First-principles data

r²SCAN+rVV10 predicts that a top Sn atom (originally bonded to 6 F) carrying 2 SCH3 (the surface has 2 F fewer) on (001)-oriented SnF$_4$ surface (1.65 nm² surface cell) (remark: a state may be metastable) has a Bader charge q of the tin atom of 2.34 e, a combined Bader charge of the ligands of -0.46 e, a Δz of the Sn atom (positive outward) of 0.42 Å, a shortest Sn–surface bond length of 2.09 Å and a number of bonds anchoring the tin atom to the surface that remain of 3.

DFT (r2SCAN) predicts that Al-site Sn (SnAl) in ordered In$_{0.125}$Al$_{0.875}$N (Cm, monoclinic) (ordered compound, not a random alloy, Wyckoff site 2a, 4 × N at d$_{avg}$ = 1.91 Å) has a QTAIM charge of the Sn atom with the defect in the +1 charge state of 2.03 e.

DFT (r2SCAN) predicts that Hf-site Sn (SnHf) in ferroelectric orthorhombic HfO$_2$ has a QTAIM charge of the Sn atom with the defect in the 0 charge state of 2.58 e and a QTAIM charge of the Sn atom with the defect in the -2 charge state of 1.53 e.

DFT (r2SCAN) gives C-site Sn (SnC) in 4H-SiC (substitutional site 2b, coordination number 4 with Si ligands, mean bond length at the site 1.88 Å) (remark: may be far off, from a poor partition) a QTAIM charge of the Sn atom with the defect in the +1 charge state of -1.07 e and a QTAIM charge of the Sn atom with the defect in the 0 charge state of -1.42 e.

r²SCAN+rVV10 predicts that a neutral Sn atom on Ga's site in clean (10$\bar{1}$0) surface of GaN (1.32 nm² surface cell) (remark: the reference has a trapped carrier, so it depends on that one's depth) has a Bader charge of the Sn atom (in the top atomic layer) of 1.47 e, a Bader charge of the Sn atom (in the second atomic layer) of 2.05 e, a Bader charge of the Sn atom (in the third atomic layer) of 2.01 e, a Bader charge of the Sn atom (in the fourth atomic layer) of 2.04 e and a Bader charge of the Sn atom (in the sixth atomic layer) of 2.05 e.